Simulation summary

gallium nitride, manganese atom occupying a gallium lattice site complexed with a lithium atom occupying a gallium lattice site, charge +1, spin 1/2, about Cs symmetry, nucleus: Mn with 4 N at 1.72 to 1.83 Å, part of the defect and with the most spin
functional: r2SCAN on HSE06 geometries
remark: transition-metal guests' couplings missed their lab check; the ground state is unsure; may not be the lowest state of this charge; may be spin-contaminated; the orbital term is left out, and may be large
⁵⁵Mn Fermi contact parameter: -119 MHz
A_aniso(⁵⁵Mn) (A∥ = A_iso + 2A_aniso): -36.2 MHz